Compound  Theory  Remark  Distance to the nearest Al atom (at its lowest site) [Å]  Height above the clean surface's outermost atom (at its lowest site) [Å]  Magnitude of its Hirshfeld spin moment (at its lowest site) [μB]
lone Mo adatom on 1.5% biaxially compressed Al(111)  r2SCAN+rVV10  a lower site may have been missed; functionals disagree on its spin  2.50  1.78  2.86